an optimally tuned hybrid with spin-orbit coupling run on Ag1 Cd1 Se2 Tl1 in P3m1 finished: computed band gap E_g = 0.9 eV